When the aqueous cleavage of the Ti-N bond of Ti(OH)3-NHTi(OH)3 (a cluster model of the oxidised surface of a nitride of Ti) by NH2OH (by its O) (3 further explicit waters, etchant at 1 mol/L, a path on which the metal first binds the new group) is calculated with r2SCAN-D4/SMD//B3LYP-D4 (remark: this method missed its lab check; rough, as its top isn't a saddle; the metal has fewer neighbors than in many solids, so may react far more easily than its film; the metal may hold too few waters; ωB97M-V's barriers on metals are below measured ones; forms with a further bridge, which can be much lower, were left out), the free energy of activation ΔG_act (25 °C, max. rise from reactants or any prior minimum) is 15.0 kJ/mol and the log10(k_Eyring/s⁻¹) per bond at 25 °C with 1 mol/L etchant is 10.2.
We ran ωB97M-V/C-PCM//B3LYP-D4 on the aqueous-phase Si-Si bond-breaking reaction of HF with SiF3-Si(SiH3)(GeH3)2 (a model compound for SiGe) (3 further explicit waters, etchant at 1 mol/L, associative path) (remark: this method missed its lab check; B3LYP-D4 and ωB97M-V disagree, so the saddle may be misplaced; a lower path may exist) and found that its free energy of activation ΔG_act (25 °C, max. rise from reactants or any prior minimum) is 94.2 kJ/mol and its log10(k_Eyring/s⁻¹) per bond at 25 °C with 1 mol/L etchant is -3.7.
We ran ωB97M-V/C-PCM//B3LYP-D4 on the aqueous cleavage of the Ge-O bond of GeH(GeH3)2-OH (a cluster model of germanium) by water (3 further explicit waters, in pure water, associative path) (remark: this method missed its lab check) and found that its free energy of activation ΔG_act (25 °C, max. rise from reactants or any prior minimum) is 108.8 kJ/mol and its log10 of the per-bond transition state theory rate in s⁻¹ at 25 °C in pure H2O is -6.3.
We ran LC-ωPBE-D3(BJ)/SMD//B3LYP-D4 on the reaction of H3O⁺(aq) with the SiO2 model cluster Si(OH)3-OSi(OSiH3)3 that hydrolyzes the Si–O bond (3 further explicit waters, etchant at 1 mol/L, associative path) (remark: this method missed its lab check; probably too high, as the hydronium must stay beside the bond) and found that its free energy of activation ΔG_act (25 °C, max. rise from reactants or any prior minimum) is 87.4 kJ/mol and its log10(k_Eyring/s⁻¹) per bond at 25 °C with 1 mol/L etchant is -2.5.
We ran ωB97M-V/SMD//B3LYP-D4 on the aqueous cleavage of the Si-Si bond of SiH(OH)2-SiH3 (a cluster model of silicon) by HF with H3O⁺ (3 further explicit waters, etchant at 1 mol/L, its parts already together, associative path) (remark: this method missed its lab check) and found that its free energy of activation ΔG_act (25 °C, max. rise from reactants or any prior minimum) is 97.4 kJ/mol and its decadic logarithm of the Eyring–Polanyi rate per bond in s⁻¹ at 25 °C with the pre-formed etchant complex at 1 mol dm⁻³ is -4.3.
We ran r2SCAN-D4/SMD//B3LYP-D4 on the aqueous oxidation of the Si-H bond of Si(OH)3-H by peracetic acid with HF (3 further explicit waters, etchant at 1 mol/L, its parts already together, multistep oxidation) (remark: this method missed its lab check) and found that its free energy of activation ΔG_act (25 °C, max. rise from reactants or any prior minimum) is 53.4 kJ/mol and its decadic logarithm of the Eyring–Polanyi rate per bond in s⁻¹ at 25 °C with the pre-formed etchant complex at 1 mol dm⁻³ is 3.4.
When the oxidation of the Ga–P bond in the GaP cluster model Ga(OH)2(H2O)-PH2 by Br2 in aqueous solution (3 further explicit waters, etchant at 1 mol/L, multistep oxidation) is calculated with r2SCAN-D4/SMD//B3LYP-D4 (remark: this method missed its lab check; rough, as its top isn't a saddle; the metal has fewer neighbors than in many solids, so may react far more easily than its film; the metal may hold too few waters; ωB97M-V's barriers on metals are below measured ones), the free energy of activation ΔG_act (25 °C, max. rise from reactants or any prior minimum) is 7.9 kJ/mol and the log10(k_Eyring/s⁻¹) per bond at 25 °C with 1 mol/L etchant is 11.4.
When the aqueous cleavage of the Ga-As bond of GaCl2(H2O)-AsH2 (a cluster model of GaAs) by OH⁻ (3 further explicit waters, etchant at 1 mol/L, an alternative to the lowest path found, hydrolysis) is calculated with PBE0-D3(BJ)/SMD//B3LYP-D4 (remark: this method missed its lab check; the metal has fewer neighbors than in many solids, so may react far more easily than its film; the metal may hold too few waters; ωB97M-V's barriers on metals are below measured ones), the free energy of activation ΔG_act (25 °C, max. rise from reactants or any prior minimum) is 111.3 kJ/mol.